Calculated properties

| Compound | Symmetry | Functional | Bulk modulus B [GPa] | G [GPa] | Young's modulus [GPa] |
|---|---|---|---|---|---|
| rhombohedral NaLaS₂ | R3m, no. 160 | r²SCAN+rVV10 | 42 | 21 | 54 |
| tetragonal RbLi₂SbS₄ | I4̄2m, no. 121 | r2SCAN | 27 | 14 | 36 |
| rhombohedral Na₃In₃Te₂Se₄ | R3m, no. 160 | PBEsol | 38 | 20 | 50 |